With PBEsol ΔSCF on HSE06 geometries, we obtain for a Si atom (bonded to 4 N at 1.68 to 1.96 Å; 2.4 Å from the defect's centre; 4.9 Å into the amorphous Si3N4 from the interface at the Ga face (0001) of GaN) at an N vacancy (charge +3; 3.7 Å into the amorphous Si3N4 from the interface at the Ga face (0001) of GaN) in a stack of Si3N4/GaN (polar faces) (remark: atoms' shifts narrowly missed their lab check; one small model of the interface; includes a wider rearrangement of the stack; a bond of the stack has broken; a lower structure may be missing; the frozen core made Si's shifts 12% too large in test molecules) a core-level Si 2p binding-energy shift (relative to the same atom without the defect) of 1.24 eV, an initial-state part of the Si 2p shift (relative to the same atom without the defect) of 1.27 eV and a final-state (screening) part of the Si 2p shift (relative to the same atom without the defect) of -0.03 eV.
Calculations on a Si atom (bonded to 2 O at 1.64 to 1.67 Å, 1 C at 1.94 Å and 1 Si at 2.50 Å; 1.4 Å from the defect's centre; 1.3 Å into the amorphous SiO2 from the interface at the C face (000-1) of 4H-SiC) at an O vacancy (charge 0; 1.7 Å into the amorphous SiO2 from the interface at the C face (000-1) of 4H-SiC) in a stack of SiO2 on the polar faces of 4H-SiC (model 3) with PBEsol ΔSCF on HSE06 geometries (remark: atoms' shifts narrowly missed their lab check; one small model of the interface; the frozen core made Si's shifts 12% too large in test molecules) yield a core-level Si 2p binding-energy shift (relative to the same atom without the defect) of -0.66 eV, an initial-state part of the Si 2p shift (relative to the same atom without the defect) of -0.19 eV and a final-state (screening) part of the Si 2p shift (relative to the same atom without the defect) of -0.47 eV.
Calculations on a Si atom (bonded to 5 O at 1.61 to 1.96 Å; 1.3 Å into the amorphous SiO2 from the interface) in a stack of amorphous SiO2 on rutile SnO2(101) with HSE06 ΔSCF (remark: atoms' shifts narrowly missed their lab check; one small model of the interface; the frozen core made Si's shifts 12% too large in test molecules) yield a core-level Si 2p binding-energy shift (relative to the mean line inside the amorphous SiO2) of 0.19 eV.
With r2SCAN ΔSCF on HSE06 geometries, we obtain for a Si atom (bonded to 2 O at 1.65 to 1.68 Å, 1 N at 1.79 Å and 1 Si at 2.43 Å; 2.1 Å from the defect's centre; 1.5 Å into the amorphous Si4O5N2 from the interface) at an O vacancy with added H (charge +1; 0.1 Å into the Si from the interface) in a stack of Si4O5N2 on Si(001) (remark: atoms' shifts narrowly missed their lab check; one small model of the interface; the frozen core made Si's shifts 12% too large in test molecules; includes this model's interface dipole) a core-level Si 2p binding-energy shift (relative to the mean line inside the Si without the defect) of 3.64 eV.
Calculations on a Si atom (bonded to 2 O at 1.70 to 1.72 Å and 2 Si at 2.34 to 2.36 Å; 4.4 Å from the defect's centre; 0.6 Å into the Si from the interface) at interstitial H (charge +1; 1.5 Å into the amorphous Al2O3 from the interface) in a stack of Al2O3 layer on the (001) surface of silicon with PBEsol ΔSCF on HSE06 geometries (remark: atoms' shifts narrowly missed their lab check; one small model of the interface; the frozen core made Si's shifts 12% too large in test molecules) yield a core-level Si 2p binding-energy shift (relative to the same atom without the defect) of 0.20 eV, an initial-state part of the Si 2p shift (relative to the same atom without the defect) of 0.28 eV and a final-state (screening) part of the Si 2p shift (relative to the same atom without the defect) of -0.08 eV.
With PBEsol ΔSCF on HSE06 geometries, we obtain for a Si atom (bonded to 2 Si at 2.41 to 2.47 Å and 1 Ge at 2.58 Å; 1.7 Å from the defect's centre; 0.5 Å into the Si from the interface) at a Si vacancy (charge -2; 0.7 Å into the Si0.5Ge0.5 from the interface) in a stack of fully strained Si0.5Ge0.5 on Si(001) (remark: atoms' shifts narrowly missed their lab check; one small model of the interface; the frozen core made Si's shifts 12% too large in test molecules; includes this model's interface dipole) a core-level Si 2p binding-energy shift (relative to the mean line inside the Si0.5Ge0.5 without the defect) of -0.14 eV, an initial-state part of the Si 2p shift (relative to the mean line inside the Si0.5Ge0.5 without the defect) of 0.19 eV and a final-state (screening) part of the Si 2p shift (relative to the mean line inside the Si0.5Ge0.5 without the defect) of -0.33 eV.
Calculations on a Si atom (bonded to 3 O at 1.60 to 1.97 Å and 1 Si at 2.39 Å; 0.9 Å from the defect's centre; 2.0 Å into the amorphous SiO2 from the interface at the N face (000-1) of GaN) at an O vacancy (charge 0; 2.7 Å into the amorphous SiO2 from the interface at the N face (000-1) of GaN) in a stack of SiO2 on the polar faces of GaN with HSE06 ΔSCF (remark: atoms' shifts narrowly missed their lab check; one small model of the interface; the frozen core made Si's shifts 12% too large in test molecules) yield a core-level Si 2p binding-energy shift (relative to the mean line inside the amorphous SiO2 without the defect) of -0.09 eV.
Calculations on interstitial C next to interstitial O in 4H-SiC (P63mc) (4H polytype, charge -2, on the C site with 4 Si at 1.88 to 1.90 Å, atom: Si with 1 O at 1.86 Å and 5 C at 1.86 to 2.36 Å, 1.9 Å from the defect) with r2SCAN ΔSCF (remark: such values missed their lab check; the frozen core may make Si's shifts 10 to 20% too large) yield a core-level Si 2p binding-energy shift (relative to the same site in the perfect crystal) of -1.03 eV, a core-level Si 2p binding-energy shift (relative to the mean over Si's sites in the perfect crystal) of -1.01 eV, an initial-state part of the Si 2p shift (relative to the same site in the perfect crystal) of -0.93 eV and a final-state (screening) part of the Si 2p shift (relative to the same site in the perfect crystal) of -0.10 eV.
Calculations on a Si atom (bonded to 4 Si at 2.34 to 2.63 Å; 2.1 Å from the defect's centre; 3.5 Å into the Si0.75Ge0.25 from the interface) at a Ge vacancy (charge 0; 2.1 Å into the Si0.75Ge0.25 from the interface) in a stack of SiO2 on strained Si0.75Ge0.25(001) lattice-matched in plane to Si with HSE06 ΔSCF (remark: atoms' shifts narrowly missed their lab check; one small model of the interface; the alloy is an ordered stand-in; the frozen core made Si's shifts 12% too large in test molecules) yield a core-level Si 2p binding-energy shift (relative to the mean line inside the Si0.75Ge0.25 without the defect) of -0.43 eV.
With PBEsol ΔSCF on HSE06 geometries, we obtain for a Si atom (bonded to 1 B at 2.05 Å and 3 Si at 2.38 to 2.39 Å; bonded to the added B; 1.7 Å into the Si from the Si/SiO2 interface at the channel's upper face) at a Si dangling bond (backed by two Si and one O) with B in place of the Si (charge 0; 1.0 Å into the Si from the Si/SiO2 interface at the channel's upper face) in a stack of film of HfO2 on SiO2-covered Si(001) (remark: atoms' shifts narrowly missed their lab check; one small model of the interface; the frozen core made Si's shifts 12% too large in test molecules) a core-level Si 2p binding-energy shift (relative to the same atom without the defect) of -0.01 eV, an initial-state part of the Si 2p shift (relative to the same atom without the defect) of -0.02 eV and a final-state (screening) part of the Si 2p shift (relative to the same atom without the defect) of 0.01 eV.
With HSE06 ΔSCF, we obtain for a Si atom (bonded to 1 H at 1.47 Å, 2 O at 1.62 to 1.76 Å and 1 Si at 2.31 Å; bonded to the added H; 0.2 Å into the Si0.5Ge0.5 from the interface) at interstitial H (charge +1; 0.4 Å into the amorphous SiO2 from the interface) in a stack of SiO2 on strained Si0.5Ge0.5(001) lattice-matched in plane to Si (remark: atoms' shifts narrowly missed their lab check; one small model of the interface; the alloy is an ordered stand-in; includes a wider rearrangement of the stack; the frozen core made Si's shifts 12% too large in test molecules) a core-level Si 2p binding-energy shift (relative to the same atom without the defect) of 0.61 eV.
Calculations on a Si atom (bonded to 4 O at 1.53 to 1.69 Å; 1.5 Å from the defect's centre; 8.0 Å into the amorphous SiO2 from the other interface) at an O dangling bond (backed by one Si) (charge -1; 7.5 Å into the amorphous SiO2 from the interface) in a stack of model 4 of the SiO2/Si(001) interface with HSE06 ΔSCF (remark: atoms' shifts narrowly missed their lab check; one small model of the interface; the frozen core made Si's shifts 12% too large in test molecules) yield a core-level Si 2p binding-energy shift (relative to the same atom without the defect) of -2.84 eV.
Calculations on a Si atom (bonded to 2 H at 1.48 to 1.50 Å, 1 O at 1.65 Å and 1 Ge at 2.38 Å; bonded to the added H; 0.3 Å into the amorphous SiO2 from the Si0.75Ge0.25/SiO2 interface at the channel's lower face) at interstitial H (charge -1; 1.3 Å into the amorphous SiO2 from the Si0.75Ge0.25/SiO2 interface at the channel's lower face) in a stack of HfO2/SiO2/strained-Si0.75Ge0.25(001) stack (Si in-plane lattice parameter) with r2SCAN ΔSCF on HSE06 geometries (remark: atoms' shifts narrowly missed their lab check; one small model of the interface; the alloy is an ordered stand-in; the frozen core made Si's shifts 12% too large in test molecules; includes this model's interface dipole) yield a core-level Si 2p binding-energy shift (relative to the mean line inside the Si0.75Ge0.25 without the defect) of 0.80 eV.
With r2SCAN ΔSCF, we obtain for V(Si)–P(Si) in hafnon (hafnium(IV) silicate) (charge -3, atom: Si with 6 O at 1.79 to 1.81 Å, part of the defect) (remark: such values missed their lab check; the frozen core may make Si's shifts 10 to 20% too large) a core-level Si 2p binding-energy shift (relative to the perfect crystal) of -0.86 eV, an initial-state part of the Si 2p shift (relative to the perfect crystal) of -0.49 eV and a final-state (screening) part of the Si 2p shift (relative to the perfect crystal) of -0.37 eV.
Calculations on a Si atom (bonded to 3 O at 1.63 to 1.70 Å and 1 Si at 2.40 Å; 1.3 Å from the defect's centre; 0.7 Å into the amorphous SiO2 from the interface) at an O vacancy (charge 0; 1.9 Å into the amorphous SiO2 from the interface) in a stack of (100)-oriented orthorhombic Hf0.5Zr0.5O2 on amorphous SiO2 with PBEsol ΔSCF on HSE06 geometries (remark: atoms' shifts narrowly missed their lab check; one small model of the interface; the alloy is an ordered stand-in; the frozen core made Si's shifts 12% too large in test molecules) yield a core-level Si 2p binding-energy shift (relative to the same atom without the defect) of -0.42 eV, an initial-state part of the Si 2p shift (relative to the same atom without the defect) of -0.04 eV and a final-state (screening) part of the Si 2p shift (relative to the same atom without the defect) of -0.38 eV.